DFT results

Within HSE06, $\mathrm{Bi_{Sn}}$ (site 3 of 3) in Sn$_3$Ge$_5$Se$_3$Te$_5$ in Pm, No. 6 (1-in-6 replacement) is found to have a calculated HOMO-LUMO energy gap ΔE$_{HL}$ of 0.000 eV.

S substituting for As (site 2 of 6) in In6GaPAs6 in Cm (1 in 18) was studied in HSE06, where its calculated HOMO-LUMO energy gap ΔE$_{HL}$ equals 0.000 eV.